Calculated properties

We ran MACE-MPA-0 (machine-learned potential) on a neutral v_Si center in β-silicon nitride (42-atom cell, Si-rich) and found that its defect formation enthalpy ΔH_f is 11.42 eV. We ran LDA on In₂Ga₂ScAlN₆ (No. 1) and found that its heat of formation is -0.92 eV/atom. When Br substituting for Se in Mn2SSe (R-3m) (1 in 7) is calculated with PBEsol, the energy of substitution is 0.21 eV. When Ir₂RhAl₃ (No. 164) is calculated with PBE, the volume is 13.7 Å³/atom. We ran PBEsol on InGaC3N6 (R3c) and found that its maximum zone-centre vibrational frequency of the computational cell is 2227 cm-1 and its Ga₂C₃N₆–In₂C₃N₆ mixing energy (R3̄c endmembers as reference) is 6.496 meV/atom. We ran PBEsol on InGa₂P₂As (No. 8) and found that its volume is 22.6 Å³/atom. We ran r²SCAN on the (100) surface of In3GaTe2Se2 (C2) (4.1 Å film) and found that its average nearest-neighbour interatomic distance is 2.662 Å, its z_max − z_min of the slab's atomic positions is 3.139 Å and its smallest interatomic separation is 2.453 Å. We ran PBEsol on Sn₅GeN₈ (No. 6) (remark: doubtful: the gap is so narrow that the bands may be inverted) and found that its directional harmonic mean hole mass ⟨1/m_h*⟩⁻¹ is 2.141 mₑ. We ran vdW-DF-cx on AlB2-type MgB2 (P6/mmm) and found that its D(E) averaged from about 0.2 eV below to about 0.2 eV above E_F is 0.229 states/eV per atom and its average v_F is 8.484 10⁵ m/s. We ran LDA on the YSc₂N₃ (101̄0) surface (No. 164) (11.2 Å film) and found that its computed energy gap is 0.00 eV. When a neutral v_O center (3-fold site) in M'-yttrium tantalate (No. 13) (24-atom cell, from the pure elements) is calculated with vdW-DF-C09 (remark: doubtful: it includes the strain energy of another functional's geometry), the defect formation enthalpy ΔH_f is 7.10 eV. When the (100) surface of CdHgZnTe3 (Imm2) (6.7 Å film) is calculated with HSE06@PBE, the valence band maximum below the vacuum level is 5.49 eV.